## wurtzite GaN in P63mc, Li on Ga's site next to interstitial Li, charge 0, spin 1/2, about Cs symmetry, nucleus: Ga with 4 N at 1.93 to 1.96 Å, 1.94 Å from the atom with the most spin
HSE06 results
remark: the isotropic part lacks core polarization
⁶⁹Ga isotropic hyperfine coupling: -87.1 MHz
axial hyperfine coupling constant b of ⁶⁹Ga (with A∥ = a + 2b): -1.48 MHz